At the r2SCAN+rVV10//rev-vdW-DF2 level, the surface reaction CH2CHC(O)CHCCHC* + O* ⟶ CHCHC(O)CHCCHC* + OH* on the Ru(0001) slab (remark: the same calculation in rev-vdW-DF2 missed its lab check) shows an activation barrier from the separately adsorbed reactants of 1.69 eV.
At the RPBE//rev-vdW-DF2 level, MoOF4_ads + BH2_ads → MoOF3_ads + BH2F_ads over Mo(110) shows an activation barrier from the separately adsorbed reactants of 0.80 eV.